Simulation summary

PET-MAD-S 1.6 (machine-learned potential) gives CuAgPtHf [I-4m2] (remark: without LO-TO splitting) a highest optical phonon frequency at Γ of 181 cm-1.
MACE-MPA-0 (machine-learned potential) predicts that Sc2NbZn [P4/mmm] has a Voigt–Reuss–Hill shear modulus of 32.45 GPa, a modulus of elasticity (Hill average) of 86.22 GPa, a stiffness matrix element C11 of 128.0 GPa, a stiffness matrix element C12 of 46.90 GPa, a stiffness matrix element C13 of 75.87 GPa and a stiffness matrix element C33 of 100.3 GPa.